According to optB88-vdW, a (110)-oriented surface of orthorhombic Sc-Pt-Ga-Al compound ScPtGaAl [Cmc2<sub>1</sub>] (11.5 Å film) (remark: doubtful: it includes the strain energy of another functional's geometry) has a surface energy σ of 1.8 J m⁻². At the r2SCAN level, a (010)-oriented surface of orthorhombic hafnium titanium germanide (HfTiGe<sub>4</sub>) [Amm2] (5.6 Å film) (remark: doubtful: it includes the strain energy of another functional's geometry) shows a surface energy σ of 1.7 J m⁻². At the N12 level, the (010) surface of BaAg5Zn2 [Immm] (11.4 Å film) (remark: doubtful: it includes the strain energy of another functional's geometry) shows a surface energy σ of 0.7 J m⁻². According to MACE-MPA-0 (machine-learned potential), the (100) surface of WRu3 [I4/mmm] (9.5 Å film) has a surface energy σ of 3.0 J m⁻². According to HSE06, the (10-10) surface of D019 WIr3 [P63/mmc] (9.5 Å film) (remark: doubtful: it includes the strain energy of another functional's geometry) has a surface energy σ of 3.3 J m⁻². At the HISS level, a (010)-oriented surface of orthorhombic Ir-Ni-Cu-Al compound Ir<sub>2</sub>NiCu<sub>2</sub>Al<sub>5</sub> [Amm2] (8.3 Å film) (remark: doubtful: it includes the strain energy of another functional's geometry) shows a surface energy σ of 1.6 J m⁻². At the LDA level, a (010)-oriented surface of orthorhombic Ba-Ag compound BaAg [Pnma] (7.3 Å film) (remark: doubtful: it includes the strain energy of another functional's geometry) shows a surface energy σ of 0.6 J m⁻². According to r2SCAN+D3(BJ), the (110) surface of Cu4As [I4/m] (8.2 Å film) (remark: doubtful: it includes the strain energy of another functional's geometry) has a surface energy σ of 0.6 J m⁻². According to r2SCAN, a (100)-oriented surface of tetragonal hafnium tantalum silicide (Hf<sub>2</sub>TaSi<sub>2</sub>) [P4/mbm] (10.2 Å film) has a surface energy σ of 2.8 J m⁻². At the vdW-DF3-opt1 level, a (100)-oriented surface of tetragonal Ca-Ga-Al compound Ca<sub>6</sub>GaAl [I4/mmm] (5.2 Å film) (remark: doubtful: it includes the strain energy of another functional's geometry) shows a surface energy σ of 0.6 J m⁻². At the vdW-DF-cx level, the (100) surface of Ti5Pd [Cmmm] (8.7 Å film) (remark: doubtful: it includes the strain energy of another functional's geometry) shows a surface energy σ of 2.1 J m⁻². At the r2SCAN level, the (10-10) surface of MnCu4In [P63mc] (12.7 Å film) shows a surface energy σ of 1.4 J m⁻². At the LDA level, a (11-20)-oriented surface of rhombohedral YLaGeSe [R3m] (8.4 Å film) (remark: doubtful: it includes the strain energy of another functional's geometry) shows a surface energy σ of 1.3 J m⁻². According to r2SCAN, a (11-20)-oriented surface of hexagonal magnesium zirconium selenide (MgZrSe<sub>2</sub>) [P6<sub>3</sub>/mmc] (9.3 Å film) has a surface energy σ of 1.1 J m⁻². At the HSE06 level, the (001) surface of Ir2O2F3 [C2/c] (13.6 Å film) (remark: doubtful: it includes the strain energy of another functional's geometry) shows a surface energy σ of 1.6 J m⁻². At the PBEsol level, the (111) surface of vacancy-ordered double perovskite Cs2TeBr6 [Fm-3m] (6.3 Å film) shows a surface energy σ of 0.1 J m⁻². At the optB88-vdW level, a (010)-oriented surface of monoclinic cadmium mercury telluride (Cd<sub>2</sub>HgTe<sub>3</sub>) [Cc] (13.8 Å film) (remark: doubtful: it includes the strain energy of another functional's geometry) shows a surface energy σ of 0.3 J m⁻². At the HSE06 level, a (101)-oriented surface of CuAl2-type dichromium boride (6.5 Å film) (remark: doubtful: it includes the strain energy of another functional's geometry) shows a surface energy σ of 3.7 J m⁻². According to r2SCAN, a (11-20)-oriented surface of rhombohedral CuGeAsSe [R3m] (5.9 Å film) has a surface energy σ of 0.6 J m⁻². At the LDA level, a (100)-oriented surface of orthorhombic Al<sub>3</sub>As<sub>2</sub>Sb [Pmn2<sub>1</sub>] (12.4 Å film) shows a surface energy σ of 0.8 J m⁻². According to r2SCAN, the (100) surface of SrNi2Si2N [I4/mmm] (3.8 Å film) has a surface energy σ of 1.5 J m⁻². According to r2SCAN, a (100)-oriented surface of tetragonal Sr-Rh-Zn compound SrRhZn [P4/nmm] (6.7 Å film) has a surface energy σ of 0.9 J m⁻². At the r2SCAN+rVV10 level, a (100)-oriented surface of tetragonal niobium nickel silicide (NbNiSi) [P4/nmm] (7.1 Å film) shows a surface energy σ of 3.2 J m⁻². According to PBEsol, the (11-20) surface of NaLiBe2P2 [P-3m1] (3.6 Å film) has a surface energy σ of 0.7 J m⁻².